Simulation summary

optB86b-vdW gives WTaS4 [P-6m2] a near-Fermi-level density of states (DOS, window half-width ≈ 0.2 eV) of 0.391 states/eV per atom. PBE+D3(BJ) predicts that WReS2Se2 [P-6m2] (-1.6% biaxial strain in the (11-20) plane) has a near-Fermi-level density of states (DOS, window half-width ≈ 0.2 eV) of 0.365 states/eV per atom, a strain-induced change in total energy of 5.064 meV/atom and a ⟨σ_∥⟩ (tension positive) of -2.691 GPa.